Simulation summary

## SrPd5Pt3TlSi8 (Pm)
r²SCAN results
net magnetization: 0.00 μ_B/atom

## Mg2Al6B2C5 (R-3c), (10-11) surface
r²SCAN results
remark: may be polar
surface energy σ: 1.62 J m-2

## Ti2Co (I4/mmm)
r²SCAN results
ΔE_f: -0.26 eV/atom

## InMo2O4 (P-1)
r²SCAN+rVV10 results
bulk modulus B: 62 GPa

## CsBa6Ti3Ru2O18 (P-3m1)
r²SCAN+rVV10 results
theoretical band gap E_g: 0.00 eV

## ScHf4Ir2Cu3Sn2Ge3 (C2)
r²SCAN results
bulk modulus B: 132 GPa

## CuAl3PN5 (P-421m)
r²SCAN+rVV10 results
bulk modulus B: 220 GPa

## CuMgGa2Si3BN8 (Pc), Fe on Ga's site
derived from HSE06, and from the study of a defect (r²SCAN, against HSE06's band edges) results
energy separation between the iron acceptor level and the closer band edge: 1.75 eV

## Pd3AsSe2S3 (P212121), (100) face
r²SCAN results
molecular H2S adsorption energy (DFT, r2SCAN): -0.88 eV

## GeSi8C9 (P31m)
r²SCAN+rVV10 results
ΔE_f: -0.24 eV/atom

## PdSn3O8 (Cmmm)
G0W0@r²SCAN results
one-shot GW band gap: 2.50 eV

## AlMo6S8 (P1)
GGA-PBEsol results
net magnetization: 0.00 μ_B/atom

## CaAg2SiS4 (I222)
HSE06 with spin-orbit coupling results
theoretical band gap E_g: 1.43 eV

## HgInGaSnP4 (I-4)
r²SCAN+rVV10 results
shear modulus: 38 GPa
Young's modulus (Y): 97 GPa

## Nb4InB6S2 (P-6m2)
r²SCAN results
V/N: 12.6 A^3/atom

## RbDyS2 (R-3m)
HSE results
remark: 4f levels left out
theoretical minimum direct energy gap: 3.92 eV
theoretical band gap with SOC: 3.13 eV

## RbTi5O8 (C2/m)
r²SCAN results
density: 4.53 g/cm3
ΔE vs. competing phases: 54 meV/atom
E_coh per atom: 6.34 eV/atom

## Dy14In2O23(O2) (P1), (113) face
r²SCAN results
surface energy σ: 1.04 J m-2

## RhPSe (P213), H_i
the study of a defect (r²SCAN+rVV10, against HSE06's band edges) results
mid-gap defect formation energy in the most favourable chemical-potential limit: 1.74 eV

## diamond (carbon)
r²SCAN+rVV10 results
ΔE_f: 0.07 eV/atom
experimental value: formation enthalpy 1.895 kJ/mol, or 0.01964 eV/atom (diamond, 298 K, relative to graphite)

## Cs3MoO5 (I4/mmm)
HSE results
theoretical minimum direct energy gap: 3.49 eV
theoretical band gap with SOC: 3.44 eV

## Li2MgHf2N4 (Pm)
r²SCAN results
theoretical band gap E_g: 2.22 eV

## Lu15MgTi7SbO40 (P1)
r²SCANh results
net magnetization: 0.00 μ_B/atom

## Mg5Rh2Pd (P4mm)
r²SCAN results
ΔE_f: -0.50 eV/atom

## CuZn2GaTe4 (P2221), (210) surface
r²SCAN results
surface energy σ: 0.35 J m-2

## GaCrO4 (Cmcm), (112) face
r²SCAN results
surface energy σ: 0.52 J m-2

## Sc15VRu8OsPt7 (R3m), (10-17) surface
GGA-PBEsol results
surface energy σ: 2.09 J m-2

## PbLu2Se4 (Pnma)
r²SCAN+rVV10 results
bulk modulus B: 59 GPa

## SbAs3Se6 (P21/m)
HSE06+D3 results
theoretical minimum direct energy gap: 1.05 eV
theoretical band gap with SOC: 0.91 eV
density: 5.76 g/cm3
ΔE vs. competing phases: 23 meV/atom

## Sr2ScTaO6 (P21/c), H_i
r²SCAN results
remark: may include the filling of a band
single-atom hydrogen binding energy in the host: -2.40 eV

## ZnAl32Sn15Te16 (P-4)
HSEsol results
density: 4.16 g/cm3

## Sr7Nb2O12 (P2/c), (010) face
r²SCAN results
molecular H2 adsorption energy (DFT, r2SCAN): -0.14 eV